| compound | symmetry | functional | volume [Å³/atom] |
|---|---|---|---|
| ScTaN2O | Pmc21 | PET-OMat-S (machine-learned potential) | 12.3 |